DFT results

formula	system	theory	remark	result
the gas-phase ion-pair formation e⁻ + ICl → I⁺ + Cl⁻ + e⁻	-	ωB97M-V//ωB97X-D3(BJ)	not checked against measurements	thermochemical onset at 0 K 8.78 eV
isolated neutral Co–Au diatomic system	state: lowest found, energy reference: free atoms	scalar-relativistic r2SCAN	not checked against measurements; r2SCAN's free Co atom has a configuration that isn't the lowest in CCSD(T)	interaction potential at an internuclear distance of 1.6 Å 8.677 eV; interaction potential at an internuclear distance of 1.8 Å 1.549 eV; interaction potential at an internuclear distance of 2 Å -1.356 eV; interaction potential at an internuclear distance of 2.2 Å -2.329 eV